3C-carborundum, C–vacancy complex (C_Si–V_Si), 3C polytype, charge -1, Cs symmetry by HSE06 at r²SCAN's lattice -> minimum C-C bond distance at the defect site 1.570 Å